DFT results

Within r2SCAN with a full core hole, the O atom (of those within 4 Å) whose 1s level changes most at an O vacancy (charge +2) in amorphous mixed oxide of indium, gallium and zinc in the atomic proportions 2:1:2 (remark: such values missed their lab check; a learned potential made the glass; some sites include a lasting rearrangement of the glass) is found to have a site-averaged O K-edge XANES onset energy (31 sites, 0.25 Mb cross-section criterion, 1 eV broadening, energy scale aligned with the measured ZnO peak) of 531.70 eV, an O K-edge onset (σ = 0.25 Mb, 1 eV broadening, calibrated to expt. ZnO peak, min. of 31 sites) of 530.20 eV, an onset energy E_onset of the O K absorption edge at 0.25 Mb (largest of 31 site values, 1 eV broadening, calibrated against the measured ZnO peak) of 532.44 eV, a standard deviation (1σ) of the O K-edge absorption onset over 31 sites of 0.49 eV, a mean O K-edge leading-edge position at 0.25 Mb for the 3 sites with 2 In and 1 Ga in the first coordination shell (1 eV broadening, calibrated to the experimental ZnO peak position) of 531.50 eV and an O K-edge onset for O bonded to 2 In + 1 Ga + 1 Zn (σ = 0.25 Mb, 1 eV broadening, calibrated to expt. ZnO peak, avg. of 5 sites) of 531.96 eV.

The band of the Hf-O stretch of OH bonded to two Hf (mixed with the bend of OH bonded to two Hf; one mode per cell) at the reacting site after the step (O)2HfCl2* + H2O → (O)2HfCl(OH)* + HCl (earlier: HfCl4 binds at O-H and loses Cl as HCl, then the grafted group loses Cl as HCl to another O-H) on OH-covered monoclinic HfO2(-111) (2.3 terminal OH nm⁻², 2.3 bridging OH nm⁻²) (in-plane cell area of 1.3 nm²) was studied in rev-vdW-DF2 (remark: not checked against measurements; the product may have lower forms), where its infrared intensity per cell for polarization perpendicular to the surface equals 63 km/mol.

a bilayer of H-WSTe (Te-W-S from the bottom) on H-WSTe (S-W-Te from the bottom) in AbA CbC stacking (site letters run upward through the stack, cations lowercase and anions uppercase) was studied in HSE06 on r2SCAN+rVV10 geometries (remark: not checked against measurements), where its energy of the valence band top at the Gamma point measured from the vacuum level above equals -6.091 eV, its contribution of layer 1 from the bottom to the valence band maximum equals 50 %, its contribution of layer 2 from the bottom to the valence band maximum equals 50 %, its conduction band edge at a fraction 0.59 of the path from Γ to K with respect to the vacuum level above the slab equals -4.496 eV, its proportion of the conduction-band-edge state localised in layer 1 from the bottom equals 50 % and its proportion of the conduction-band-edge state localised in layer 2 from the bottom equals 50 %.

O vacancy near the amorphous Al2O3/amorphous SiO2 interface (0.5 Å from interface 1 on the amorphous SiO2 side) was studied in HSE06 (remark: one site in one model; shallow levels aren't counted; a lower state of another sort isn't counted), where its equilibrium charge state for E_F = E_VBM of a-Al2O3 equals 2 e and its stable charge state at the CBM of amorphous Al2O3 equals 0.00 e.